DFT results

[DFT-r2SCAN] GdCd3 (P6_3/mmc): net magnetic moment μ = 1.86 μB/atom
[OFR2] FePd6Cu2 (Fmmm): net magnetic moment μ = 0.51 μB/atom
[v2-sregTM] RhCo8 (I4/mmm): net magnetic moment μ = 1.63 μB/atom
[DFT-PBEsol] HfMn6Sn6 (P6/mmm): net magnetic moment μ = 0.98 μB/atom